low-density a-InGaZnO4 model with ρ = 5.24 g·cm⁻³, O atom (bonded to 2 Ga and 1 Zn; to 2 Ga and 2 Zn without the defect; 3.66 Å from the defect) at interstitial H (charge +1; as a hydroxyl; nearest metals Ga at 2.5 Å, Zn at 2.5 Å, Zn at 2.9 Å, In at 3.1 Å and In at 3.4 Å) by r2SCAN (remark: not checked against measurements; a learned potential made the glass; without the cell's charged background, about 0.2 eV higher per unit of positive charge; with the core hole its sign may differ) -> initial-state O 1s core-level binding energy shift relative to the O average in the defect-free film -0.03 eV, initial-state ΔBE(O 1s) vs. the same atom without the defect -0.78 eV